Calculated properties

With r2SCAN + SOC, we obtain for p-type carriers in ordered MgSn0.5Si0.5P2 (I-4) a Seebeck coefficient S at T = 900 K and doping concentration 1e+18 cm⁻³ of 778 μV/K, a Seebeck coefficient S at T = 900 K and doping concentration 1e+19 cm⁻³ of 580 μV/K, a Seebeck coefficient S at T = 900 K and doping concentration 1e+20 cm⁻³ of 383 μV/K and a Seebeck coefficient S at T = 900 K and doping concentration 1e+21 cm⁻³ of 193 μV/K.

Calculations on conduction electrons in NbS2Br2 (P-1) with HSE06 + SOC yield a Seebeck coefficient S at T = 900 K and doping concentration 1e+18 cm⁻³ of -717 μV/K, a Seebeck coefficient S at T = 900 K and doping concentration 1e+19 cm⁻³ of -518 μV/K, a Seebeck coefficient S at T = 900 K and doping concentration 1e+20 cm⁻³ of -321 μV/K and a Seebeck coefficient S at T = 900 K and doping concentration 1e+21 cm⁻³ of -131 μV/K.

With HSE06 + SOC, we obtain for conduction electrons in Cu2SiSeS2 (Imm2) a Seebeck coefficient S at T = 900 K and doping concentration 1e+18 cm⁻³ of -643 μV/K, a Seebeck coefficient S at T = 900 K and doping concentration 1e+19 cm⁻³ of -449 μV/K, a Seebeck coefficient S at T = 900 K and doping concentration 1e+20 cm⁻³ of -255 μV/K and a Seebeck coefficient S at T = 900 K and doping concentration 1e+21 cm⁻³ of -86 μV/K.

Calculations on p-type carriers in AgCuCdSiSe4 (I-4) with r2SCAN + SOC (remark: The undoped crystal's own electrons and holes change the coefficient by 10 μV/K or more up to 10¹⁸ per cm³ at 600 K and up to 10¹⁹ at 900 K, and the second set's often at heavier doping and lower temperature too. Those values, of which some even have their sign reversed, hang on the gap, and on giving electrons and holes the same relaxation time. r2SCAN usually makes a gap too narrow. HSE06 gives these bands a gap of 1.32 eV) yield a Seebeck coefficient S at T = 900 K and doping concentration 1e+18 cm⁻³ of -147 μV/K, a Seebeck coefficient S at T = 900 K and doping concentration 1e+19 cm⁻³ of 495 μV/K, a Seebeck coefficient S at T = 900 K and doping concentration 1e+20 cm⁻³ of 376 μV/K and a Seebeck coefficient S at T = 900 K and doping concentration 1e+21 cm⁻³ of 194 μV/K.

Calculations on conduction electrons in zirconium trisulfide (Cmcm) with r2SCAN + SOC yield a Seebeck coefficient S at T = 900 K and doping concentration 1e+18 cm⁻³ of -648 μV/K, a Seebeck coefficient S at T = 900 K and doping concentration 1e+19 cm⁻³ of -456 μV/K, a Seebeck coefficient S at T = 900 K and doping concentration 1e+20 cm⁻³ of -263 μV/K and a Seebeck coefficient S at T = 900 K and doping concentration 1e+21 cm⁻³ of -119 μV/K.

Calculations on conduction electrons in MgZn2N2 (P-3m1) with r2SCAN + SOC (remark: The undoped crystal's own electrons and holes change the coefficient by 10 μV/K or more up to 10¹⁸ per cm³ at 900 K, and the second set's often at heavier doping and lower temperature too. Those values hang on the gap, and on giving electrons and holes the same relaxation time. r2SCAN usually makes a gap too narrow. HSE06 gives these bands a gap of 1.45 eV) yield a Seebeck coefficient S at T = 900 K and doping concentration 1e+18 cm⁻³ of -322 μV/K, a Seebeck coefficient S at T = 900 K and doping concentration 1e+19 cm⁻³ of -188 μV/K and a Seebeck coefficient S at T = 900 K and doping concentration 1e+20 cm⁻³ of -71 μV/K.

With r2SCAN + SOC, we obtain for holes in Ag2GeF6 (P21/c) (remark: The holes are so heavy that they may hop rather than move in bands, which the calculation assumes) a Seebeck coefficient S at T = 900 K and doping concentration 1e+18 cm⁻³ of 933 μV/K, a Seebeck coefficient S at T = 900 K and doping concentration 1e+19 cm⁻³ of 735 μV/K, a Seebeck coefficient S at T = 900 K and doping concentration 1e+20 cm⁻³ of 536 μV/K and a Seebeck coefficient S at T = 900 K and doping concentration 1e+21 cm⁻³ of 338 μV/K.

With HSE06 + SOC, we obtain for electrons in NaPdPS4 (I4/mcm) a Seebeck coefficient S at T = 900 K and doping concentration 1e+18 cm⁻³ of -688 μV/K, a Seebeck coefficient S at T = 900 K and doping concentration 1e+19 cm⁻³ of -489 μV/K, a Seebeck coefficient S at T = 900 K and doping concentration 1e+20 cm⁻³ of -294 μV/K and a Seebeck coefficient S at T = 900 K and doping concentration 1e+21 cm⁻³ of -113 μV/K.

With HSE06 + SOC, we obtain for holes in AgCuIn2Te4 (I-4) a Seebeck coefficient S at T = 900 K and doping concentration 1e+18 cm⁻³ of 496 μV/K, a Seebeck coefficient S at T = 900 K and doping concentration 1e+19 cm⁻³ of 400 μV/K, a Seebeck coefficient S at T = 900 K and doping concentration 1e+20 cm⁻³ of 215 μV/K and a Seebeck coefficient S at T = 900 K and doping concentration 1e+21 cm⁻³ of 86 μV/K.

Calculations on holes in YPdAs (Pnma) with HSE06 + SOC yield a Seebeck coefficient S at T = 900 K and doping concentration 1e+18 cm⁻³ of -10 μV/K, a Seebeck coefficient S at T = 900 K and doping concentration 1e+19 cm⁻³ of 0 μV/K and a Seebeck coefficient S at T = 900 K and doping concentration 1e+20 cm⁻³ of 60 μV/K.

With r2SCAN + SOC, we obtain for electrons in HfZrO4 (P-4m2) a Seebeck coefficient S at T = 900 K and doping concentration 1e+18 cm⁻³ of -742 μV/K, a Seebeck coefficient S at T = 900 K and doping concentration 1e+19 cm⁻³ of -544 μV/K, a Seebeck coefficient S at T = 900 K and doping concentration 1e+20 cm⁻³ of -352 μV/K and a Seebeck coefficient S at T = 900 K and doping concentration 1e+21 cm⁻³ of -190 μV/K.

With r2SCAN + SOC, we obtain for p-type carriers in ordered BeSn0.5Si0.5As2 (I-4) (remark: The undoped crystal's own electrons and holes change the coefficient by 10 μV/K or more up to 10¹⁸ per cm³ at 900 K, and the second set's often at heavier doping and lower temperature too. Those values hang on the gap, and on giving electrons and holes the same relaxation time. r2SCAN usually makes a gap too narrow. HSE06 gives these bands a gap of 1.20 eV) a Seebeck coefficient S at T = 900 K and doping concentration 1e+18 cm⁻³ of 569 μV/K, a Seebeck coefficient S at T = 900 K and doping concentration 1e+19 cm⁻³ of 414 μV/K, a Seebeck coefficient S at T = 900 K and doping concentration 1e+20 cm⁻³ of 235 μV/K and a Seebeck coefficient S at T = 900 K and doping concentration 1e+21 cm⁻³ of 103 μV/K.

Calculations on conduction electrons in barium thiosilicate (P21/m) with HSE06 + SOC yield a Seebeck coefficient S at T = 900 K and doping concentration 1e+18 cm⁻³ of -706 μV/K, a Seebeck coefficient S at T = 900 K and doping concentration 1e+19 cm⁻³ of -508 μV/K, a Seebeck coefficient S at T = 900 K and doping concentration 1e+20 cm⁻³ of -312 μV/K and a Seebeck coefficient S at T = 900 K and doping concentration 1e+21 cm⁻³ of -131 μV/K.

Calculations on holes in AuAsO4 (C2/c) with HSE06 + SOC yield a Seebeck coefficient S at T = 900 K and doping concentration 1e+18 cm⁻³ of 824 μV/K, a Seebeck coefficient S at T = 900 K and doping concentration 1e+19 cm⁻³ of 626 μV/K, a Seebeck coefficient S at T = 900 K and doping concentration 1e+20 cm⁻³ of 427 μV/K and a Seebeck coefficient S at T = 900 K and doping concentration 1e+21 cm⁻³ of 229 μV/K.

Calculations on p-type carriers in K2NaGaP2 (Ibam) with HSE06 + SOC yield a Seebeck coefficient S at T = 900 K and doping concentration 1e+18 cm⁻³ of 811 μV/K, a Seebeck coefficient S at T = 900 K and doping concentration 1e+19 cm⁻³ of 612 μV/K, a Seebeck coefficient S at T = 900 K and doping concentration 1e+20 cm⁻³ of 414 μV/K and a Seebeck coefficient S at T = 900 K and doping concentration 1e+21 cm⁻³ of 220 μV/K.

With HSE06 + SOC, we obtain for electrons in CaGa2As2 (P63/mmc) a Seebeck coefficient S at T = 900 K and doping concentration 1e+18 cm⁻³ of -104 μV/K, a Seebeck coefficient S at T = 900 K and doping concentration 1e+19 cm⁻³ of -382 μV/K, a Seebeck coefficient S at T = 900 K and doping concentration 1e+20 cm⁻³ of -243 μV/K and a Seebeck coefficient S at T = 900 K and doping concentration 1e+21 cm⁻³ of -119 μV/K.